* gaseous Au(NH3), name: amminegold: ωB97X-D3(BJ) gold–nitrogen distance 2.327 Å